DFT results

monoclinic CaV3O8 (#11) by r²SCANh (remark: the magnetic order is undecided) -> net spin moment 0.08 Bohr magnetons per atom
Ce4Si3S12 (R3c), (11-20) surface by DFT-r2SCAN (remark: on (11−20), next to Ce and S) -> activation barrier Ea for H2(ads) dissociation calculated with the r2SCAN functional 1.21 eV, activation barrier Ea for dissociative adsorption of H2(g) calculated with the r2SCAN functional 1.06 eV, r2SCAN energy of H2 fragments coadsorbed on neighboring sites 1.01 eV, H2 dissociation TS energy (r2SCAN) 1.06 eV
(001)-oriented tetragonal Hf4ZrN5 surface (#87) by the study of adsorption in HSE06 (starting from r²SCAN's structures) -> Ead of H using HSE06 -0.61 eV
tetragonal CdZn3Te4 (#121) by HSE06+D3 -> E_f -0.51 eV per atom
(041)-oriented orthorhombic PdAuPb surface (#63) by DFT-r2SCAN -> surface formation energy 0.72 J/m^2
Ba3CaNb2O9 (P-3m1) by DFT-r2SCAN -> calculated bandgap energy 3.30 eV
TiRh2Be (Fm-3m) by DFT-r2SCAN -> E_f -0.87 eV per atom
CaLa2TiO6 (P21/c), ion: Cu, by: interstitial, directions: 1 by HSE06 (on a learned potential's structures, which DFT didn't relax again where its forces were small, with any size correction from that potential's own relaxations, and in HSE06's lattice) -> Em (Cu_i, lowest-barrier path, HSE06) 0.641 eV
cubic Sc6Rh7Ga16 (#225) by DFT-r2SCAN -> net spin moment 0.00 Bohr magnetons per atom
orthorhombic Mg2ZnO3 (#71) by DFT-HSE06 -> calculated bandgap energy 4.76 eV
ScMg2Ag (F-43m) by DFT-r2SCAN -> volumetric mass density 4.17 g/cc, energy relative to competing phases 8 meV per atom, crystal binding energy relative to isolated atoms 2.72 eV per atom, density of states at the Fermi energy 0.52 per eV per atom
(110)-oriented orthorhombic TmFeAl surface (#38) by DFT-r2SCAN -> surface formation energy 1.54 J/m^2